Simulation summary

r2SCAN+rVV10 run on OsCl2F3 (P-1) finished: electron DOS effective mass = 21 m_e, N_c at 300 K = 2.4e+21 cm^-3, ΔE to next CB (same spin) = 0.02 eV, m_h* = 10 m_e, valence band DOS mass = 13 m_e, effective valence band density of states (300 K) = 1.2e+21 cm^-3
r2SCAN+rVV10 run on C17H13ClO6 (P-1) finished: electron DOS effective mass = 5.4 m_e, N_c at 300 K = 3.1e+20 cm^-3, ΔE to next CB = 0.00 eV, valence band DOS mass = 15 m_e, effective valence band density of states (300 K) = 1.4e+21 cm^-3, energy separation ΔE to the next valence band = 0.12 eV
r2SCAN+rVV10 run on CsZnScTe3 (Cmcm) finished: electron DOS effective mass = 2.0 m_e, N_c at 300 K = 7.1e+19 cm^-3, ΔE to next CB = 0.04 eV, m_h* = 0.39 m_e, valence band DOS mass = 0.66 m_e, effective valence band density of states (300 K) = 1.4e+19 cm^-3
r2SCAN+rVV10 run on C12H10ClFN2O2 (P-1) finished: electron DOS effective mass = 6.2 m_e, N_c at 300 K = 3.9e+20 cm^-3, ΔE to next CB = 0.01 eV, m_h* = 15 m_e, valence band DOS mass = 11 m_e, effective valence band density of states (300 K) = 8.7e+20 cm^-3
DFT (r2SCAN) run on La3NbO7 (Pnma) finished: electron DOS effective mass = 3.7 m_e, N_c at 300 K = 1.8e+20 cm^-3, ΔE to next CB = 0.00 eV, m_h* = 2.7 m_e, valence band DOS mass = 3.7 m_e, effective valence band density of states (300 K) = 1.8e+20 cm^-3
DFT (r2SCAN) run on Eu2Be2GeO7 (P-42_1m) finished: electron DOS effective mass = 25 m_e, N_c at 300 K = 3.1e+21 cm^-3, ΔE to next CB (same spin) = 0.00 eV, m_h* = 30 m_e, valence band DOS mass = 15 m_e, effective valence band density of states (300 K) = 1.5e+21 cm^-3
r2SCAN+rVV10 run on Na3TlPu2Se6 (C2/m) finished: electron DOS effective mass = 10 m_e, N_c at 300 K = 8e+20 cm^-3, ΔE to next CB (same spin) = 0.00 eV, m_h* = 3.2 m_e, valence band DOS mass = 5.4 m_e, effective valence band density of states (300 K) = 3.1e+20 cm^-3
r2SCAN+rVV10 run on K2Pa2Te5 (Cmce) finished: electron DOS effective mass = 1.2 m_e, N_c at 300 K = 3.5e+19 cm^-3, ΔE to next CB (same spin) = 0.04 eV, spin splitting between the conduction band edges = 0.39 eV, m_h* = 4.5 m_e, valence band DOS mass = 2.8 m_e
r2SCAN+rVV10 run on K3TlBi2S6 (C2/m) finished: electron DOS effective mass = 1.6 m_e, N_c at 300 K = 4.9e+19 cm^-3, ΔE to next CB = 1.53 eV, m_h* = 2.0 m_e, valence band DOS mass = 10 m_e, effective valence band density of states (300 K) = 8.1e+20 cm^-3
r2SCAN+rVV10 run on Rb2AgCmBr6 (Fm-3m) finished: electron DOS effective mass = 21 m_e, N_c at 300 K = 2.3e+21 cm^-3, ΔE to next CB (same spin) = 0.12 eV, m_h* = 0.63 m_e, valence band DOS mass = 2.0 m_e, effective valence band density of states (300 K) = 7.1e+19 cm^-3
DFT (r2SCAN) run on Hg3TeO6 (Ia-3) finished: electron DOS effective mass = 0.66 m_e, N_c at 300 K = 1.3e+19 cm^-3, ΔE to next CB = 1.34 eV, m_h* = 2.4 m_e, valence band DOS mass = 3.6 m_e, effective valence band density of states (300 K) = 1.7e+20 cm^-3
DFT (r2SCAN) run on hanawaltite (Hg7O3Cl2) finished: electron DOS effective mass = 0.52 m_e, N_c at 300 K = 9.3e+18 cm^-3, ΔE to next CB = 0.29 eV, m_h* = 1.3 m_e, valence band DOS mass = 1.8 m_e, effective valence band density of states (300 K) = 6e+19 cm^-3
DFT (r2SCAN) run on FrIn5S8 (C2/m) finished: electron DOS effective mass = 0.20 m_e, N_c at 300 K = 2.2e+18 cm^-3, ΔE to next CB = 0.79 eV, m_h* = 1.5 m_e, valence band DOS mass = 3.4 m_e, effective valence band density of states (300 K) = 1.6e+20 cm^-3
DFT (r2SCAN) run on PdCrPaO6 (P-31c) finished: electron DOS effective mass = 3.1 m_e, N_c at 300 K = 1.4e+20 cm^-3, ΔE to next CB (same spin) = 0.10 eV, m_h* = 8.1 m_e, valence band DOS mass = 8.4 m_e, effective valence band density of states (300 K) = 6.1e+20 cm^-3
r2SCAN+rVV10 run on C14H18F4I2N2S2 (P-1) finished: electron DOS effective mass = 3.1 m_e, N_c at 300 K = 1.4e+20 cm^-3, ΔE to next CB = 0.11 eV, m_h* = 14 m_e, valence band DOS mass = 11 m_e, effective valence band density of states (300 K) = 9.7e+20 cm^-3
DFT (r2SCAN) run on Na2VO2(PO4) (P2_1/c) finished: electron DOS effective mass = 22 m_e, N_c at 300 K = 2.6e+21 cm^-3, ΔE to next CB = 0.00 eV, m_h* = 7.9 m_e, valence band DOS mass = 6.9 m_e, effective valence band density of states (300 K) = 4.6e+20 cm^-3
DFT (r2SCAN) run on NaBa2TcN4 (Pmmn) finished: electron DOS effective mass = 1.3 m_e, N_c at 300 K = 3.6e+19 cm^-3, ΔE to next CB = 0.53 eV, m_h* = 2.7 m_e, valence band DOS mass = 3.5 m_e, effective valence band density of states (300 K) = 1.6e+20 cm^-3
DFT (r2SCAN) run on Ba6Rh5O15 (R32) finished: electron DOS effective mass = 9.5 m_e, N_c at 300 K = 7.3e+20 cm^-3, ΔE to next CB (same spin) = 0.00 eV, m_h* = 9.0 m_e, valence band DOS mass = 6.0 m_e, effective valence band density of states (300 K) = 3.7e+20 cm^-3
r2SCAN+U run on SrMgCo2F8 (P2/m) finished: electron DOS effective mass = 36 m_e, N_c at 300 K = 5.5e+21 cm^-3, ΔE to next CB (same spin) = 0.00 eV, m_h* = 44 m_e, valence band DOS mass = 17 m_e, effective valence band density of states (300 K) = 1.8e+21 cm^-3
r2SCAN+U run on CdNi2TeO6 (R3) finished: electron DOS effective mass = 0.32 m_e, N_c at 300 K = 4.5e+18 cm^-3, ΔE to next CB (same spin) = 1.97 eV, spin splitting between the conduction band edges = 0.00 eV, m_h* = 5.9 m_e, valence band DOS mass = 9.4 m_e
r2SCAN+rVV10 run on Cs2KGaP2 (Ibam) finished: electron DOS effective mass = 0.24 m_e, N_c at 300 K = 2.9e+18 cm^-3, ΔE to next CB = 0.14 eV, m_h* = 1.3 m_e, valence band DOS mass = 2.8 m_e, effective valence band density of states (300 K) = 1.2e+20 cm^-3
DFT (r2SCAN) run on 2H-AgGaO2 finished: electron DOS effective mass = 0.37 m_e, N_c at 300 K = 5.7e+18 cm^-3, ΔE to next CB = 1.80 eV, m_h* = 1.7 m_e, valence band DOS mass = 7.7 m_e, effective valence band density of states (300 K) = 5.4e+20 cm^-3
r2SCAN+U run on KMnAlO4 (P2/m) finished: electron DOS effective mass = 4.7 m_e, N_c at 300 K = 2.6e+20 cm^-3, ΔE to next CB (same spin) = 0.49 eV, m_h* = 3.7 m_e, valence band DOS mass = 7.9 m_e, effective valence band density of states (300 K) = 5.5e+20 cm^-3
r2SCAN+rVV10 run on Cs3CePm3S8 (R-3m) finished: electron DOS effective mass = 28 m_e, N_c at 300 K = 3.7e+21 cm^-3, ΔE to next CB = 0.16 eV, m_h* = 1.2 m_e, valence band DOS mass = 2.8 m_e, effective valence band density of states (300 K) = 1.2e+20 cm^-3
r2SCAN+U run on CrGeVO6 (P4_2nm) finished: electron DOS effective mass = 9.5 m_e, N_c at 300 K = 7.3e+20 cm^-3, ΔE to next CB (same spin) = 0.00 eV, m_h* = 5.0 m_e, valence band DOS mass = 7.6 m_e, effective valence band density of states (300 K) = 5.2e+20 cm^-3
r2SCAN+rVV10 run on PtIn10S10 (Pbam) finished: electron DOS effective mass = 0.20 m_e, N_c at 300 K = 2.3e+18 cm^-3, ΔE to next CB = 0.69 eV, m_h* = 1.1 m_e, valence band DOS mass = 1.1 m_e, effective valence band density of states (300 K) = 2.7e+19 cm^-3
r2SCAN+U run on Ac3CoO6 (Cmc21) finished: electron DOS effective mass = 8.8 m_e, N_c at 300 K = 6.6e+20 cm^-3, ΔE to next CB (same spin) = 0.00 eV, spin splitting between the conduction band edges = 1.65 eV, m_h* = 6.9 m_e, valence band DOS mass = 5.3 m_e
DFT (r2SCAN) run on ThB4O8 (C2/c) finished: electron DOS effective mass = 13 m_e, N_c at 300 K = 1.2e+21 cm^-3, ΔE to next CB = 0.00 eV, m_h* = 3.2 m_e, valence band DOS mass = 4.9 m_e, effective valence band density of states (300 K) = 2.7e+20 cm^-3
DFT (r2SCAN) run on Ba2SnF8 (C2/m) finished: electron DOS effective mass = 0.79 m_e, N_c at 300 K = 1.8e+19 cm^-3, ΔE to next CB = 3.06 eV, m_h* = 3.0 m_e, valence band DOS mass = 12 m_e, effective valence band density of states (300 K) = 1e+21 cm^-3
DFT (r2SCAN) run on CaAlIO6 (P-31c) finished: electron DOS effective mass = 0.73 m_e, N_c at 300 K = 1.6e+19 cm^-3, ΔE to next CB = 0.28 eV, m_h* = 8.8 m_e, valence band DOS mass = 26 m_e, effective valence band density of states (300 K) = 3.3e+21 cm^-3
r2SCAN+rVV10 run on Pb4Bi2S7 (R-3m) finished: electron DOS effective mass = 0.51 m_e, N_c at 300 K = 9.2e+18 cm^-3, ΔE to next CB = 0.17 eV, m_h* = 0.81 m_e, valence band DOS mass = 1.2 m_e, effective valence band density of states (300 K) = 3.5e+19 cm^-3
r2SCAN+rVV10 run on C6H6O7 (P212121) finished: electron DOS effective mass = 9.1 m_e, N_c at 300 K = 6.9e+20 cm^-3, ΔE to next CB = 0.00 eV, m_h* = 14 m_e, valence band DOS mass = 13 m_e, effective valence band density of states (300 K) = 1.1e+21 cm^-3